First-principles data

At the r²SCAN level, Ga2In3AlAs2P4 [#5] shows a theoretical band gap of 1.27 eV.
According to WC, GaCsAsH [#156] has a theoretical band gap of 0.85 eV.
At the optB88-vdW level, RhInLi2O4 [#10] shows a theoretical band gap of 1.21 eV.
According to TASK, cubic SrF2 [Fm-3m] (+4.5% shear strain between [001] and [110]) has a theoretical band gap of 10.52 eV.
At the GW (G0W0 from HSE06) level, IrTaSi [#216] (biaxial ε_∥ = -2.25%, (001) plane) shows a theoretical band gap of 1.04 eV.
According to HSE06, Be3As2 [P63/mmc] has a theoretical band gap of 1.60 eV.
According to HISS, Pt3S4TeSe [#8] has a theoretical band gap of 0.79 eV.
According to HSE06, ZrSi2 [Cmcm] (at 12 GPa) has a theoretical band gap of 0.00 eV. As measured, ZrSi2 (Cmcm) at ambient pressure has a band gap of 0 eV (metallic, no gap).
At the HSE06 level, GaRhS [#31] shows a theoretical band gap of 0.82 eV.
According to HSE06, SnAlAgS4 [#82] (biaxial ε_∥ = +0.8%, (001) plane) has a theoretical band gap of 2.75 eV.
At the r2SCANh level, ordered Cd0.75Hg0.25S0.5Se0.5 [#160] (biaxial ε_∥ = +3%, (10-10) plane) shows a theoretical band gap of 0.94 eV.
At the r2SCAN+D3(BJ)-ATM+SOC level, Ti3VAl2C2 [P3m1] shows a theoretical band gap of 0.00 eV.
At the HSE06 level, ordered Cs1.5Rb0.5AuAs0.5P0.5 [#6] (same cell size and shape as Cs3KAu2AsP) shows a theoretical band gap of 1.34 eV.
According to HSE06, Zn3STe2 [#186] has a theoretical band gap of 1.33 eV.
At the r²SCAN level, GaAl3AsSb3 [R3m] (+3% uniaxial strain along [1-100], other dimensions held) shows a theoretical band gap of 0.38 eV.
According to HSE06, NbNiPt2 [Pmmn] has a theoretical band gap of 0.00 eV.
According to LDA, HfTaS3Se [#156] (same cell size and shape as VHfS3Se) has a theoretical band gap of 0.00 eV.
According to HSE06, ordered GaAs0.5Sb0.5 [#156] (under 6 GPa) has a theoretical band gap of 0.34 eV. In experiments on GaAs0.5Sb0.5 (alloy, F-43m) at ambient pressure, the band gap is 0.81 eV.
At the HSE06 level, AlWTi2 [#225] shows a theoretical band gap of 0.00 eV.
At the GGA-PBEsol level, ordered Mg2Sn0.5Ge0.5O4 [#216] shows a theoretical band gap of 2.58 eV.
According to evGW@r2SCAN, Ca6S5Te [C2/m] has a theoretical band gap of 4.25 eV.
At the r2SCAN+rVV10 level, WPb3O6 [#12] shows a theoretical band gap of 1.63 eV.
According to HISS, D022 Ni3Ta has a theoretical band gap of 0.00 eV.
According to HSE06, ordered Cs0.25Rb0.25Na0.5Br0.25Cl0.75 [#8] has a theoretical band gap of 5.35 eV.
At the HSEsol level, Sn2YCa [#123] shows a theoretical band gap of 0.00 eV.
According to GGA-PBEsol, L12 LiAu3 has a theoretical band gap of 0.00 eV.
According to TASK, ordered Ge0.25Si0.75 [#122] has a theoretical band gap of 1.02 eV.
According to MGGAC, ordered Rb0.6K0.4I [#71] has a theoretical band gap of 4.70 eV.
At the HISS level, ZnCd2SeTe2 [#119] shows a theoretical band gap of 1.85 eV.
At the HSE06 level, AlCu2Ba [#166] shows a theoretical band gap of 0.00 eV.
At the rev-vdW-DF2 level, Mo2WSe2Te4 [#187] (biaxial ε_∥ = -1.5%, (0001) plane) shows a theoretical band gap of 0.75 eV.
According to r2SCAN+D4, RbO2Cl [#63] (same cell size and shape as KO2Cl) has a theoretical band gap of 2.59 eV.